Calculated properties

rev-vdW-DF2//r2SCAN+rVV10 gives NbCl$_5$/Si(100)-(2×1)-Cl (one Cl bonded to each dimer atom) (coverage 0.85 per nm², intact) (remark: not checked against measurements) an adsorption energy, negative when adsorption is favourable of -0.34 eV.

rev-vdW-DF2//r2SCAN+rVV10 gives hydroxylated α-Al$_2$O$_3$(0001) (15.3 bridging OH per nm²) with adsorbed N$_2$ (coverage 0.73 per nm², intact) (remark: not checked against measurements) an adsorption energy, negative when adsorption is favourable of -0.13 eV.

RPBE//rev-vdW-DF2 predicts that CH3 adsorbed on Si-terminated CoSi2(111) precovered with 16.1 Si per nm² (1.12 nm² cell) (remark: the same calculation in rev-vdW-DF2 missed its lab check on clean surfaces) has a surface binding energy of the adsorbate, E$_b$ (negative if bound) of -2.35 eV and a coverage-induced change in adsorption energy from the clean surface (positive if weaker) of -0.45 eV.

r2SCAN+rVV10//rev-vdW-DF2 gives HBr adsorbed on Si-terminated NbSi2(10-12) (remark: the same calculation in rev-vdW-DF2 missed its lab check) a surface binding energy of the adsorbate, E$_b$ (negative if bound) of -0.28 eV.

ωB97M-V//r2SCAN+rVV10 gives acetylacetone (enol) adsorbed on hydroxylated wurtzite ZnO(0001), with 5.6 bridging OH per nm² (coverage 0.92 per nm², intact) (remark: not checked against measurements; the slab has an unscreened polarization field; at best metastable, as a reacted form is lower in r2SCAN+rVV10; a bond of the surface opens) an adsorption energy, negative when adsorption is favourable of -1.46 eV.

HSE06-D3//r2SCAN+rVV10 predicts that Mo(NMe2)4 adsorbed on amorphous Si3N4 with 4.3 NH2 and 4.3 NH per nm² (coverage 0.86 per nm², intact) (remark: not checked against measurements; partly dissociated, with a bond stretched by over 18%; one small patch, and a learned potential made the glass; the surface is metastable, as it has a lower form; a bond of the surface opens) has an adsorption energy, negative when adsorption is favourable of -1.24 eV.

RPBE//rev-vdW-DF2 predicts that dmbd adsorbed on Al-terminated RuAl(100) (dmbd: 2,3-dimethylbutadiene) (remark: the same calculation in rev-vdW-DF2 missed its lab check) has a surface binding energy of the adsorbate, E$_b$ (negative if bound) of -0.90 eV and an E$_f$ (vs. CH$_4$(g), H$_2$(g)) of 5.61 eV.

rev-vdW-DF2//r2SCAN+rVV10 gives SOCl$_2$ on clean monoclinic ZrO$_2$(-111) (coverage 0.75 per nm², intact) (remark: not checked against measurements; at best metastable, as a reacted form is lower in r2SCAN+rVV10) an adsorption energy, negative when adsorption is favourable of -1.01 eV.

optB88-vdW//rev-vdW-DF2 gives AlF2I adsorbed on Al/Co-terminated CoAl(110) (remark: the same calculation in rev-vdW-DF2 missed its lab check; a pose with a barely broken bond is lower; some starts fell apart, so it may be short-lived) a surface binding energy of the adsorbate, E$_b$ (negative if bound) of -1.99 eV and an E$_f$ (vs. Al(s), HF(g), HI(g), H$_2$(g)) of -5.67 eV.

rev-vdW-DF2//r2SCAN+rVV10 predicts that SiH4 adsorbed on bare MgO(100) (coverage 0.71 per nm², intact) (remark: not checked against measurements) has an adsorption energy, negative when adsorption is favourable of -0.25 eV.

optB88-vdW//rev-vdW-DF2 predicts that CH$_3$CCH(ads) on Mo(110) (remark: the same calculation in rev-vdW-DF2 missed its lab check) has a surface binding energy of the adsorbate, E$_b$ (negative if bound) of -3.89 eV and an E$_f$ (vs. CH$_4$(g), H$_2$(g)) of 0.88 eV.

r2SCAN+rVV10//rev-vdW-DF2 gives N$_2$H$_4$ on Ru(0001) in the presence of preadsorbed Cp (1.3 × 10¹⁴ cm⁻²) (1.59 nm² cell) (remark: the same calculation in rev-vdW-DF2 missed its lab check on clean surfaces) a surface binding energy of the adsorbate, E$_b$ (negative if bound) of -1.58 eV.

ωB97M-V//r2SCAN+rVV10 predicts that (3-aminopropyl)triethoxysilane adsorbed on amorphous SiO2 with 2.1 OSiMe3 and 2.1 OH per nm² (coverage 0.69 per nm², intact) (remark: not checked against measurements; distant slab atoms move, so it may depend on the cell's size; one small patch, and a learned potential made the glass; the surface is metastable, as it has a lower form) has an adsorption energy, negative when adsorption is favourable of -1.34 eV.

RPBE//rev-vdW-DF2 predicts that C2H6 adsorbed on Si-terminated NiSi2(111) (remark: the same calculation in rev-vdW-DF2 missed its lab check) has a surface binding energy of the adsorbate, E$_b$ (negative if bound) of 0.11 eV and an E$_f$ (vs. CH$_4$(g), H$_2$(g)) of 0.93 eV.

HSE06-D3//r2SCAN+rVV10 gives Ru(EtCp)2 adsorbed on hydroxylated monoclinic HfO2(-111), with 2.3 terminal OH and 2.3 bridging OH per nm² (coverage 0.76 per nm², intact) (remark: not checked against measurements) an adsorption energy, negative when adsorption is favourable of -1.29 eV.

rev-vdW-DF2//r2SCAN+rVV10 gives acetylacetone (enol) adsorbed on 4H-SiC(0001), with one OH on each top Si atom (coverage 1.02 per nm², intact) (remark: not checked against measurements; an idealized termination) an adsorption energy, negative when adsorption is favourable of -0.53 eV.

r2SCAN+rVV10 gives CO adsorbate on a hydroxylated TiO$_2$(001) anatase surface with a terminal OH coverage of 4.7 per nm² (coverage 0.78 per nm², intact) (remark: not checked against measurements; the real surface's reconstruction is left out) an adsorption energy, negative when adsorption is favourable of -0.26 eV.

rev-vdW-DF2//r2SCAN+rVV10 gives atomic F adsorbed on InP(100)-(2×2), ending in P dimers with one H each (coverage 0.72 per nm²) (remark: not checked against measurements; a bond of the surface opens) an adsorption energy, negative when adsorption is favourable of -3.54 eV and an E$_{ad}$ referenced to 0.5 F$_2$ of -2.36 eV.

r2SCAN+rVV10//rev-vdW-DF2 gives CH$_3$CH(CH$_3$)NC(CH$_3$)NC(CH$_3$)CH$_3$(ads) on Cu(111) (remark: the same calculation in rev-vdW-DF2 missed its lab check) a surface binding energy of the adsorbate, E$_b$ (negative if bound) of -1.54 eV and a formation energy w.r.t. CH$_4$(g) + NH$_3$(g) + H$_2$(g) of 7.41 eV.

rev-vdW-DF2 gives TiBr$_4$ adsorbed on the N/Ti-terminated TiN(100) surface (remark: this method missed its lab check) a surface binding energy of the adsorbate, E$_b$ (negative if bound) of -3.78 eV and a ΔE$_f$ (vs. Ti(s), HBr(g), H$_2$(g)) of -8.67 eV.

r2SCAN+rVV10 predicts that SiH$_2$I$_2$ adsorbed on a bare amorphous InGaZnO$_4$ slab (coverage 0.86 per nm², intact) (remark: not checked against measurements; one small patch, and a learned potential made the glass; at best metastable, as a reacted form is lower in r2SCAN+rVV10) has an adsorption energy, negative when adsorption is favourable of -1.75 eV.

rev-vdW-DF2//r2SCAN+rVV10 predicts that CF$_3$/monolayer MoS$_2$, freestanding (coverage 0.72 per nm², intact) (remark: not checked against measurements) has an adsorption energy, negative when adsorption is favourable of -0.22 eV.

rev-vdW-DF2//r2SCAN+rVV10 predicts that SiH3 adsorbed on Si0.5Ge0.5(100)-(2×1), with one H on each dimer atom (coverage 0.82 per nm², intact) (remark: not checked against measurements; one random arrangement of the alloy; at best metastable, as a reacted form is lower in r2SCAN+rVV10; a bond of the surface opens) has an adsorption energy, negative when adsorption is favourable of -0.95 eV.

rev-vdW-DF2//r2SCAN+rVV10 predicts that AlCl3 on free-standing graphene (intact molecule, surface coverage 0.77 nm^-2) (remark: not checked against measurements; counts from the monomer, though the vapour can be largely dimers) has an adsorption energy, negative when adsorption is favourable of -0.49 eV.